When MgPtO3 (magnesium platinum oxide) [R3c] is calculated with HSE06 hybrid DFT, the theoretical band gap is 2.80 eV. When the (100) surface of Rb2KTcO4 [I-4] (12.7 Å film) is calculated with DFT (PBEsol), the theoretical band gap is 0.36 eV.